Computed values

compound, method, valence band lineup (first layer measured from the second layer) [eV], calculated energy gap of the first layer [eV], calculated energy gap of the second layer [eV]
"junction between MgSTe (Te fraction 0.5) and AlGaSb (Al fraction 0.4375), (110) orientation, at the in-plane lattice constant of InAs", HSE06 + SOC, -1.683, 2.797, 1.075